First-principles data

When a near-interface Zn vacancy with 2 added H in an amorphous HfO2/amorphous InGaZn4O7 stack (2.2 Å into the a-InGaZn4O7 from interface 1) is calculated with DFT-HSE06 (remark: one site in one model; includes a wider rearrangement of the stack; not checked against measurements), the dissociation energy into 2 separate interstitial H atoms 5.8 Å into amorphous InGaZn4O7 (positive if bound), Fermi level at the conduction band minimum of amorphous InGaZn4O7 is 1.63 eV.